{"formula": "aqueous conversion of [Hf(C6H8N3O2)(OH)3(H2O)] (capped octahedral, singlet, ligand bound by 1 amine N, 1 carboxyl O and 1 ring N, protonated at ring N) to [Hf(C6H8N3O2)(OH)3] (octahedral, singlet, ligand bound by 1 amine N, 1 carboxyl O and 1 ring N, protonated at ring N)", "case": "balanced by liquid water; ligand, in any protonation state: L-histidinate", "xc": "PBE0-D3(BJ)/SMD//B3LYP-D4 with no outer waters", "remark": "not checked against measurements", "standard free energy change ΔG° at 25 °C [kJ/mol]": -24.8}
{"formula": "aqueous conversion of [Ca(C2H3O2)(OH)(H2O)4] (capped octahedral, singlet, ligand bound by 2 carboxyl O) to [Ca(C2H3O2)(OH)(H2O)4] (octahedral, singlet, ligand bound by 1 carboxyl O)", "case": "ligand, in any protonation state: acetate", "xc": "ωB97M-V/SMD//B3LYP-D4 with 12 explicit outer waters and a learned potential's vibrations", "remark": "not checked against measurements; unsure by about 10 kJ/mol", "standard free energy change ΔG° at 25 °C [kJ/mol]": 0.0}
{"formula": "aqueous conversion of [Mn(C6H5O2)(H2O)4]⁺ (octahedral, sextet, ligand bound by 1 phenolic O and 1 phenolic OH, protonated at coordinated phenolic O) to [Mn(C6H5O2)(H2O)5]⁺ (octahedral, sextet, ligand bound by 1 phenolic O, protonated at phenolic O)", "case": "balanced by liquid water; ligand, in any protonation state: catecholate", "xc": "ωB97M-V/SMD//B3LYP-D4 with 12 explicit outer waters and a learned potential's vibrations", "remark": "not checked against measurements; unsure by about 10 kJ/mol", "standard free energy change ΔG° at 25 °C [kJ/mol]": 16.0}
{"formula": "aqueous conversion of [WO(C6H6O7)(OH)(H2O)] (distorted octahedral, doublet, ligand bound by 1 alcohol OH and 2 carboxyl O, protonated at carboxyl O and coordinated alcohol O) to [WO(C6H7O7)(OH)2] (octahedral, doublet, ligand bound by 1 alcohol OH and 2 carboxyl O, protonated at carboxyl O ×2 and coordinated alcohol O)", "case": "balanced by liquid water; ligand, in any protonation state: citrate", "xc": "r2SCAN-D4/SMD//B3LYP-D4 with no outer waters", "remark": "not checked against measurements", "standard free energy change ΔG° at 25 °C [kJ/mol]": 17.2}
{"formula": "the aqueous conversion of [Mn(C4H5O6)(H2O)4]⁺ (octahedral, sextet, ligand bound by 1 alcohol OH and 1 carboxyl O, protonated at alcohol O, carboxyl O and coordinated alcohol O) to [Mn(C4H5O6)(H2O)5]⁺ (octahedral, sextet, ligand bound by 1 carboxyl O, protonated at alcohol O ×2 and carboxyl O)", "case": "balanced by liquid water; ligand, in any protonation state: L-tartrate", "xc": "PBE0-D3(BJ)/SMD//B3LYP-D4 with no outer waters", "remark": "not checked against measurements", "standard free energy change ΔG° at 25 °C [kJ/mol]": -2.8}
{"formula": "aqueous conversion of [Ce(C2H4NO2)3(H2O)3] (tricapped trigonal prismatic, doublet, ligand bound by 3 amine N and 3 carboxyl O) to [Ce(C2H4NO2)3(H2O)] (capped trigonal prismatic, doublet, ligand bound by 3 amine N and 3 carboxyl O)", "case": "balanced by liquid water; ligand, in any protonation state: glycinate", "xc": "ωB97M-V/SMD//B3LYP-D4 with no outer waters", "remark": "not checked against measurements", "standard free energy change ΔG° at 25 °C [kJ/mol]": 9.1}
{"formula": "aqueous conversion of [Zr(C8H4O4)(OH)2(H2O)3] (capped octahedral, singlet, ligand bound by 2 carboxyl O) to [Zr(C8H4O4)(OH)2(H2O)2] (octahedral, singlet, ligand bound by 2 carboxyl O)", "case": "balanced by liquid water; ligand, in any protonation state: phthalate", "xc": "PBE0-D3(BJ)/SMD//B3LYP-D4 with no outer waters", "remark": "not checked against measurements", "standard free energy change ΔG° at 25 °C [kJ/mol]": -11.7}
{"formula": "aqueous conversion of [Ni(NH2OH)(OH)(H2O)4]⁺ (octahedral, triplet, ligand bound by 1 amine N, protonated at O on N) to [Ni(NH2OH)(OH)(H2O)4]⁺ (octahedral, triplet, ligand bound by 1 O on N, protonated at amine N)", "case": "ligand, in any protonation state: hydroxylamine", "xc": "PBE0-D3(BJ)/SMD//B3LYP-D4 with no outer waters", "remark": "not checked against measurements", "standard free energy change ΔG° at 25 °C [kJ/mol]": 22.0}
{"formula": "aqueous conversion of [Ga(CH2N5)(CH3N5)(OH)2(H2O)] (trigonal bipyramidal, singlet, ligand bound by 2 ring N, protonated at ring N) to [Ga(CH2N5)(CH3N5)(OH)2(H2O)2] (octahedral, singlet, ligand bound by 2 ring N, protonated at ring N)", "case": "balanced by liquid water; ligand, in any protonation state: 5-aminotetrazolate", "xc": "ωB97M-V/SMD//B3LYP-D4 with 12 explicit outer waters and a learned potential's vibrations", "remark": "not checked against measurements; unsure by about 10 kJ/mol", "standard free energy change ΔG° at 25 °C [kJ/mol]": 6.0}
{"formula": "aqueous conversion of [La(SO4)(H2O)8]⁺ (capped square antiprismatic, singlet, ligand bound by 1 sulfuryl O) to [La(SO4)(H2O)7]⁺ (capped square antiprismatic, singlet, ligand bound by 2 sulfuryl O)", "case": "balanced by liquid water; ligand, in any protonation state: sulfate", "xc": "LC-ωPBE-D3(BJ)/SMD//B3LYP-D4 with no outer waters", "remark": "not checked against measurements", "standard free energy change ΔG° at 25 °C [kJ/mol]": -18.2}
{"formula": "the aqueous conversion of [Cu(C4H4O4)(H2O)]⁻ (distorted T-shaped, singlet, ligand bound by 2 carboxyl O) to [Cu(C4H5O4)(OH)]⁻ (linear, singlet, ligand bound by 1 carboxyl O, protonated at carboxyl O)", "case": "balanced by liquid water; ligand, in any protonation state: succinate", "xc": "ωB97M-V/SMD//B3LYP-D4 with no outer waters", "remark": "not checked against measurements", "standard free energy change ΔG° at 25 °C [kJ/mol]": 5.3}
{"formula": "aqueous conversion of [Cd(C2H3O2)(OH)(H2O)3] (distorted trigonal bipyramidal, singlet, ligand bound by 1 carboxyl O) to [Cd(C2H3O2)(OH)(H2O)] (tetrahedral, singlet, ligand bound by 2 carboxyl O)", "case": "balanced by liquid water; ligand, in any protonation state: acetate", "xc": "PBE0-D3(BJ)/SMD//B3LYP-D4 with no outer waters", "remark": "not checked against measurements", "standard free energy change ΔG° at 25 °C [kJ/mol]": -1.9}